According to DFT (r2SCAN), WP2 [Cmc21, no. 36] (+6.75% [001]/[100] shear strain) has a mean nearest-neighbour distance of 2.245 angstrom, a shortest center-to-vertex distance in the P coordination polyhedron of 2.152 angstrom and a longest P bond length in the first coordination shell of 2.152 angstrom.